First-principles data

DFT-r2SCAN predicts that V2RhC [P6_3/mmc] has a mean Bader effective charge Q_B of V of 1.32 e, a mean Bader effective charge Q_B of Rh of -0.89 e and a mean Bader effective charge Q_B of C of -1.75 e.